Al2Pt2La (space group #123) / r2SCAN / cell volume per atom 19.8 Å3/atom